r2SCAN gives Zr3O2 (10-11) (space group No. 167) (9.2 Å film) a work function Φ of 2.91 eV.

LDA gives a neutral vacancy on the Mg sublattice (site 1 of 2) in magnesium carbonate (space group No. 150) (45-atom cell) a net spin magnetic moment per cell of 1.999 μB and a largest single-site spin moment (m_max) of 0.143 μB.

HSE06 predicts that ordered Zr0.75Ti0.25PtPd2 (space group No. 139) has an atomic volume of 15.7 Å^3/atom.

r2SCAN predicts that Cs2CdAsH (1 0 0) (space group No. 11) (7.2 Å film) has an electron affinity χ of 0.53 eV.

r2SCAN gives a (110) thin film of VFe2Pt3 (about 8 Å thick ({110} on the underlying tetragonal axes)) (remark: doubtful) a mean density of states in a window of roughly ±0.2 eV centred on EF of 0.868 states/eV per atom, a spin polarization near the Fermi level of -36.69 % and a largest single-site spin moment (m_max) of 3.388 μB.

HSE06 gives ordered Ba0.25Sr0.75Se0.25Te0.75 (space group No. 38) a theoretical electronic band gap of 2.46 eV.

PBEsol predicts that a neutral Au vacancy (6-fold site) in Au7AgGa2Sb2 (space group I4/mmm) (24-atom cell, from the pure elements) has an E_f of 1.10 eV.

PBEsol gives Na2Cu2ZrS4 (0 1 0) (space group No. 12) (7.4 Å film) an electron affinity χ of 3.56 eV.

LDA predicts that TaMoIr2 (space group No. 123) has a mean density of states in a window of roughly ±0.4 eV centred on EF of 0.780 states/eV per atom.

LDA predicts that molybdenum mononitride (space group No. 194) has a mean density of states in a window of roughly ±0.4 eV centred on EF of 0.419 states/eV per atom.

HSEsol gives Mg3La3Pt2Pd (10-10) (space group No. 189) (6.6 Å film) a mean density of states in a window of roughly ±0.2 eV centred on EF of 0.577 states/eV per atom.

SOGGA predicts that C incorporated on the B sublattice in CrB-type tungsten monoboride (1 in 14) has a mean density of states in a window of roughly ±0.4 eV centred on EF of 0.390 states/eV per atom.

r²SCAN+D3(BJ)-ATM gives a neutral vacancy on the In sublattice (site 2 of 3) in In6GaP7 (space group No. 1) (28-atom cell) (remark: doubtful: the moment doesn't fit the electron count, so bands are partly filled on this k-mesh) a net spin magnetic moment per cell of 2.5 μB and a largest single-site spin moment (m_max) of 0.458 μB.

r2SCAN predicts that a neutral Si vacancy in TiSiC2 (space group P-4m2) (32-atom cell) (remark: doubtful: the moment doesn't fit the electron count, so bands are partly filled on this k-mesh) has a theoretical largest Eg near the Fermi energy of 0.486 eV and a theoretical HOMO-LUMO energy gap ΔEHL of 0.000 eV.

PBEsol gives Fe5Ga (1 0 0) (space group No. 12) (6.9 Å film) a work function Φ of 4.22 eV.

r2SCAN gives the (100) surface of MnTiO3 (space group Pnma) (10.6 Å film) (remark: not the ground state) an E_vac − E_VBM of 4.96 eV.

PET-OMAD-S (machine-learned potential) predicts that Ca3SnSe4 (1 1 0) (space group No. 123) (11.8 Å film) has a surface energy σ of 0.35 J/m^2.

HSE06 predicts that Pb incorporated on the Ga sublattice in Y4Cu2ZnGa (space group No. 166) (1 in 4) has a mean density of states in a window of roughly ±0.4 eV centred on EF of 0.535 states/eV per atom.

r2SCAN gives Ru5Co2 (space group No. 166) a mean density of states in a window of roughly ±0.4 eV centred on EF of 1.033 states/eV per atom, a spin polarization near the Fermi level of -16.74 % and a largest single-site spin moment (m_max) of 1.939 μB.

HSEsol gives CrZrTaC3 (space group No. 44) a theoretical electronic band gap of 0.00 eV.

HSE06 gives the (110) surface of Y2ScInN4 (space group Pmm2) (8.4 Å film) an electron affinity χ of 2.59 eV.

MACE-MPA-0 (machine-learned potential) gives Co5Ag2Cu (space group P3m1) an elastic constant C44 of 36.36 GPa and a ν (Hill average) of 0.332.

LDA predicts that Ti4Co7Ge6 (space group No. 229) has a mean density of states in a window of roughly ±0.4 eV centred on EF of 0.754 states/eV per atom.

r2SCAN gives a neutral native Mg interstitial in CaMgZn2Al (space group No. 119) (25-atom cell) a mean density of states in a window of roughly ±0.4 eV centred on EF of 0.406 states/eV per atom.